First-principles data

Ba2PbGe2O7 in P-1 by r2SCAN+rVV10 → formation enthalpy -2.26 eV/atom
RbK2TmV2O8 in P-3m1 by r2SCAN → formation enthalpy -2.84 eV/atom
MgTiTa2Mo2O12 in Cmmm by r2SCAN+rVV10 → formation enthalpy -2.79 eV/atom
Er2GeI2 in R-3m by optB86b-vdW → formation enthalpy -1.24 eV/atom
La2Pd2Se in P-3m1 by r2SCAN → formation enthalpy -1.18 eV/atom
Li4Pt21Cu14 in C2/m by r2SCAN → formation enthalpy -0.26 eV/atom
Hf5Tl2B8 in P-3m1 by r2SCAN → formation enthalpy -0.81 eV/atom
PtBr2F2 in P2_1/c by rev-vdW-DF2 → formation enthalpy -0.81 eV/atom